{"compound": "SrMgZnGa2", "space_group": "I-4m2, no. 119", "system": "at a pressure of 4 GPa", "method": "HISS", "lowest optical phonon at the zone centre (negative if imaginary) [cm⁻¹]": 105.3}
{"compound": "Hf2ZrTiN4", "space_group": "P-6m2, no. 187", "method": "TM", "formation energy [eV/atom]": -1.80}
{"compound": "B2PSb", "space_group": "R3m, no. 160", "system": "(11-20)-plane biaxial strain: +3%", "method": "PBEsol+D3", "volume [Å³/atom]": 15.5}
{"compound": "In5AlN3P3", "space_group": "P3m1, no. 156", "system": "+1.8% shear, axes [0001] and [1-100]", "method": "DFT (PBEsol)", "remark": "without LO-TO splitting", "highest zone-center phonon frequency [cm-1]": 676}
{"compound": "CsHS", "space_group": "P21/m, no. 11", "system": "lattice fixed to that of RbHS", "method": "TPSS", "calculated smallest direct gap [eV]": 3.679}
{"compound": "FeGaSi", "space_group": "F-43m, no. 216", "method": "r2SCAN-L", "remark": "doubtful: a missing or small moment may come from starting with too little spin, or none", "volume [Å³/atom]": 14.0}
{"compound": "SnGeSi2O8", "space_group": "Immm, no. 71", "method": "PET-OMat-S (machine-learned potential)", "shear modulus (Hill average) [GPa]": 130.3, "Young's modulus (Hill average) [GPa]": 327.3, "Poisson's ratio (Hill average)": 0.256, "longitudinal speed of sound in a polycrystal [km/s]": 8.552, "transverse speed of sound in a polycrystal [km/s]": 4.898, "elastic Debye temperature [K]": 763.2}
{"compound": "BaCa3S4", "space_group": "Cmmm", "system": "+4.5% shear strain between [001] and [100]", "method": "r2SCAN meta-GGA", "energy relative to the unstrained cell [meV/atom]": 8.052, "shear stress [GPa]": 2.246}